Calculations on ordered Zr₀.₅Ti₀.₅In (P4/mmm) with DFT (r2SCAN) yield a unscreened plasma energy of free electrons of 3.24 eV, a lowest plasmon of 13.84 eV, a sunlight absorbed by an opaque piece of 47 %, a daylight through a 10 nm film of 28 % and a mean interband ε2 from 800 to 2500 nm of 32.
Calculations on Fe₃Si (I4/mmm) with DFT (r2SCAN) yield a reflectance (450 nm) of 55 %, a reflectance (550 nm) of 64 %, a reflectance (633 nm) of 66 % and a reflectance (650 nm) of 66 %.
Calculations on Mg₄Pd₄Y₃ (Immm) with DFT (r2SCAN) yield a resistivity times mean free path along worst axis of 23.0 ×10⁻¹⁶ Ω m².
With DFT (r2SCAN), we obtain for Al₃Au₄Zr (R3̄m) a mean Bader basin volume (Zr) of 14.1 Å³, a mean Bader basin volume (Au) of 25.2 Å³ and a mean Bader basin volume (Al) of 7.5 Å³.